## hexagonal LaHg3 (space group P63/mmc, no. 194)
r2SCAN results
wavelength (dip in reflectance): 490 nm
reflectance (dip in reflectance): 42 %

## trigonal Ca2PtIn6 (space group P-3m1, no. 164)
r2SCAN results
wavelength (dip in reflectance): 460 nm
reflectance (dip in reflectance): 56 %

## RhSb2O6 (space group P42/mnm)
r2SCAN results
wavelength (dip in reflectance): 610 nm
reflectance (dip in reflectance): 16 %

## HfPd4Zn2Ga (space group P4/mmm)
r2SCAN results
wavelength (dip in reflectance): 580 nm
reflectance (dip in reflectance): 39 %

## AuSn3Te4 (space group R3m)
r2SCAN+rVV10 results
wavelength (dip in reflectance): 440 nm
reflectance (dip in reflectance): 59 %

## DyPt4In (space group F-43m)
r2SCAN results
wavelength (dip in reflectance): 700 nm
reflectance (dip in reflectance): 52 %

## orthorhombic CaRhGe3 (space group Cmmm, no. 65)
r2SCAN results
wavelength (dip in reflectance): 520 nm
reflectance (dip in reflectance): 38 %

## tetragonal Cs2Lu2Sb2S (space group I4/mmm, no. 139)
r2SCAN+rVV10 results
wavelength (dip in reflectance): 390 nm
reflectance (dip in reflectance): 29 %

## TiNbPd2 (space group P4/mmm)
r2SCAN results
wavelength (dip in reflectance): 410 nm
reflectance (dip in reflectance): 47 %

## rhombohedral Y8P3OS4 (space group R-3m, no. 166)
r2SCAN results
wavelength (dip in reflectance): 530 nm
reflectance (dip in reflectance): 6 %

## Y2SeBr2 (space group R-3m)
r2SCAN+rVV10 results
wavelength (dip in reflectance): 560 nm
reflectance (dip in reflectance): 32 %

## monoclinic La6PtS5 (space group C2/m, no. 12)
r2SCAN+rVV10 results
wavelength (dip in reflectance): 500 nm
reflectance (dip in reflectance): 11 %

## Ca2HfZrP4 (space group P2/m)
r2SCAN results
wavelength (dip in reflectance): 420 nm
reflectance (dip in reflectance): 26 %

## rhombohedral Pu2AsS (space group R-3m, no. 166)
r2SCAN results
wavelength (dip in reflectance): 600 nm
reflectance (dip in reflectance): 31 %

## hexagonal Ta4ZnC3 (space group P63/mmc, no. 194)
r2SCAN results
wavelength (dip in reflectance): 620 nm
reflectance (dip in reflectance): 52 %

## monoclinic Ti2IrS6 (space group C2/m, no. 12)
r2SCAN+rVV10 results
wavelength (dip in reflectance): 400 nm
reflectance (dip in reflectance): 32 %

## tetragonal LaY4Rh5 (space group P4/mmm, no. 123)
r2SCAN results
wavelength (dip in reflectance): 480 nm
reflectance (dip in reflectance): 38 %

## cubic TiNiPtAl (space group F-43m, no. 216)
r2SCAN results
wavelength (dip in reflectance): 660 nm
reflectance (dip in reflectance): 38 %

## hexagonal Er5Si3 (space group P63/mcm, no. 193)
r2SCAN results
wavelength (dip in reflectance): 520 nm
reflectance (dip in reflectance): 45 %

## cubic Y6Al2ON (space group Fm-3m, no. 225)
r2SCAN results
wavelength (dip in reflectance): 520 nm
reflectance (dip in reflectance): 54 %

## tetragonal Y2Pd2B2CN (space group P4mm, no. 99)
r2SCAN results
wavelength (dip in reflectance): 720 nm
reflectance (dip in reflectance): 31 %

## orthorhombic ZrTa2C3 (space group Immm, no. 71)
r2SCAN results
wavelength (dip in reflectance): 490 nm
reflectance (dip in reflectance): 25 %

## tetragonal AgCu2O4 (space group I41/a, no. 88)
r2SCAN results
wavelength (dip in reflectance): 670 nm
reflectance (dip in reflectance): 36 %

## trigonal Zr2Pd4GaAl (space group P-3m1, no. 164)
r2SCAN results
wavelength (dip in reflectance): 700 nm
reflectance (dip in reflectance): 31 %

## orthorhombic Ba5SrMg6 (space group Immm, no. 71)
r2SCAN results
wavelength (dip in reflectance): 720 nm
reflectance (dip in reflectance): 47 %

## Sc5Rh6Sn (space group Cmmm)
r2SCAN results
wavelength (dip in reflectance): 440 nm
reflectance (dip in reflectance): 31 %

## rhombohedral La8As3Se4S (space group R-3m, no. 166)
r2SCAN+rVV10 results
wavelength (dip in reflectance): 710 nm
reflectance (dip in reflectance): 6 %

## La2Ir4GaP3 (space group P-4m2)
r2SCAN results
wavelength (dip in reflectance): 470 nm
reflectance (dip in reflectance): 40 %

## hexagonal BaLaTe2 (space group P63/mmc, no. 194)
r2SCAN+rVV10 results
wavelength (dip in reflectance): 680 nm
reflectance (dip in reflectance): 11 %

## rhombohedral Sc4NiRh2Ga (space group R-3m, no. 166)
r2SCAN results
wavelength (dip in reflectance): 550 nm
reflectance (dip in reflectance): 31 %

## orthorhombic La2CuSi (space group Amm2, no. 38)
r2SCAN results
wavelength (dip in reflectance): 660 nm
reflectance (dip in reflectance): 49 %

## La3NiGa3Ge2 (space group P-62m)
r2SCAN results
wavelength (dip in reflectance): 520 nm
reflectance (dip in reflectance): 50 %